Calculations on the initial uptake of HfI4 with no inhibitor on bare Ru(0001) vs. a-HfO<sub>2</sub> (6.7 OH/nm²) (precursor at 10 Pa) with transition-state theory on r²SCAN+rVV10 (no better than guessing on published processes) (remark: this method missed its lab check on sticking probabilities; first steps on ideal surfaces, not a film's selectivity; one patch of a glass that a learned potential made; this approach missed its lab check on selectivity; uptake on HfO2 may be too high; uptake on Ru(0001) may be too high) yield a log10 of the uptake rate on Ru(0001) over that on HfO2 (150 °C) of 0.0, a log10 of the uptake rate on Ru(0001) over that on HfO2 (250 °C) of 0.0 and a log10 of the uptake rate on Ru(0001) over that on HfO2 (350 °C) of 0.0.